Compound & Space group & Functional & First-neighbor distance r(P–O) [Å] & First-neighbor distance r(V–O) [Å] & First-neighbor distance r(K–O) [Å] \\
\hline
KV$_{4}$(P$_{4}$O$_{13}$)(PO$_{4}$)(P$_{2}$O$_{7}$) & P$\bar{1}$ & r2SCAN+U & 1.47 & 1.90 & 2.83 \\